Calculated properties

amorphous Ga-Zn oxide (Ga:Zn = 2:1), Zn atom (neighbours O at 1.93, 1.94, 1.99 and 2.05 Å; nearest metal Zn at 2.68 Å; 2.5 Å from the defect) at interstitial H (charge +1; as a hydroxyl; nearest metals Ga at 2.4 Å, Zn at 2.5 Å, Ga at 2.6 Å, Ga at 3.0 Å and Ga at 3.1 Å) by r²SCAN ΔSCF (remark: not checked against measurements; a learned potential made the glass; without the cell's charged background, about 0.2 eV higher per unit of positive charge) → E<sub>B</sub>(Zn 2p) − ⟨E<sub>B</sub>(Zn 2p, defect-free film)⟩ 0.13 eV
amorphous In-Zn oxide (In:Zn = 1:5), Zn atom (neighbours O at 1.86, 1.87 and 1.97 Å; nearest metal Zn at 2.91 Å; 2.49 Å from the defect) at an O vacancy (charge +2; the missing O was bonded to 4 Zn; nearest metals Zn at 1.9 Å, Zn at 2.2 Å, Zn at 2.5 Å, Zn at 2.5 Å and Zn at 3.3 Å) by r²SCAN ΔSCF (remark: not checked against measurements; a learned potential made the glass; without the cell's charged background, about 0.2 eV higher per unit of positive charge) → E<sub>B</sub>(Zn 2p) − ⟨E<sub>B</sub>(Zn 2p, defect-free film)⟩ 1.11 eV
Ga-Zn-O in the amorphous phase (Ga:Zn at. ratio 1:2), Zn atom (neighbours O at 1.94, 1.95, 1.97 and 2.05 Å; nearest metal Zn at 2.74 Å), pristine, quenched model 5 by LAK ΔSCF on r²SCAN geometries (remark: not checked against measurements; a learned potential made the glass) → E<sub>B</sub>(Zn 2p) − ⟨E<sub>B</sub>(Zn 2p, defect-free film)⟩ 0.23 eV
amorphous Ga-Zn oxide (Ga:Zn = 1:1), Zn atom (neighbours O at 1.95, 2.00 and 2.00 Å; H at 1.73 Å; nearest metal Ga at 2.93 Å; 1.73 Å from the defect) at an O vacancy holding one H (charge +1; as H on metal; the missing O was bonded to 1 Ga and 3 Zn; nearest metals Zn at 1.7 Å, Zn at 2.0 Å, Ga at 2.1 Å, Zn at 2.9 Å and Ga at 3.4 Å) by r²SCAN ΔSCF (remark: not checked against measurements; a learned potential made the glass; without the cell's charged background, about 0.2 eV higher per unit of positive charge) → E<sub>B</sub>(Zn 2p) − ⟨E<sub>B</sub>(Zn 2p, defect-free film)⟩ 0.36 eV